Computed values

Na2Zn2Si2O7 in Ama2, orthorhombic by r²SCAN => distance to the convex hull 0.0 meV/atom, atomisation energy per atom 5.05 eV/atom, crystal density 3.59 g/cm³
ordered Cs0.375Rb0.5Na0.125Br in R-3m, rhombohedral by r2SCAN+rVV10 => distance to the convex hull 53 meV/atom, atomisation energy per atom 3.10 eV/atom, crystal density 3.53 g/cm³